crystal, space group, case, method, remark, result
Si2CN4, Aea2, Bi dopant on a C site, HSE06, "spin-orbit coupling matters here, and is left out; the carriers may be the host's own; a charge may not be stable; the host's gap may be too narrow; this method missed its lab check", (1−/2−) double acceptor level above the valence band 4.69 eV; (1−/2−) double acceptor level below the conduction band 1.09 eV; (2−/3−) triple acceptor level above the valence band 5.09 eV; (2−/3−) triple acceptor level below the conduction band 0.70 eV
F-terminated m-HfO2(-111) (18.3 F nm⁻²), -, "ligand transfer F* + B(OCH3)3 → OCH3* + BF(OCH3)2, which hands OCH3 to a top Hf atom (originally bonded to 5 F and 3 O), 1.31 nm^2 surface supercell", transition-state theory on RPBE//r²SCAN+rVV10, "r2SCAN+rVV10 missed its lab check on barriers; a higher saddle may lie on the way; the barrier may be largely the molecule's release from another site; the starting site has a lower form; the surface is metastable, as it has a lower form", "log10 r (r in s⁻¹ per free site) from the gas phase at 1 Torr, 150 °C -18.6; log10 r (r in s⁻¹ per free site) from the gas phase at 1 Torr, 250 °C -15.2; log10 r (r in s⁻¹ per free site) from the gas phase at 1 Torr, 350 °C -12.8"
4H-SiC (P63mc) doped with oxygen to 3.0×10²¹ cm⁻³ (6.25% of the carbon sites), -, "dopants neutral and periodically repeated, site with 4 Si nearest neighbours (hexagonal), cell held at the undoped r2SCAN lattice, Wyckoff site symmetry m, SOC off", r²SCAN, "not checked against measurements; the structure may be peculiar to so small a cell; another form is close in energy, and other methods may prefer it", E_V(doped) − E_V(undoped) with the host cores aligned -0.185 eV; retained spectral weight at the valence band maximum (VBM) 82 %; fraction of the valence band edge state on oxygen 1.0 %
the reaction SiH2I2* → SiH2I* + I* on Si-terminated C54-TiSi2(111) precovered with 10.3 Cl per nm², -, 1.36 nm² cell, harmonic transition-state theory on RPBE//rev-vdW-DF2, "the surface itself rearranges; the layer rearranges into a lower form than its reference; the layer has a lower arrangement that the search missed; the barrier may be too high, as the path starts above the reactants' lowest state; counts from the reactant's rearranged layer; the top may be too high, as its layer is in a higher form than the reactant's; may include a further rebuilding of the surface; no saddle was found on the path; the reactant is unbound in this method, so this means little", log10 of the rate constant of the forward reaction in s⁻¹ at 200 °C -18.6; log10 of the rate constant of the forward reaction in s⁻¹ at 300 °C -12.9; log10 of the rate constant of the forward reaction in s⁻¹ at 400 °C -8.9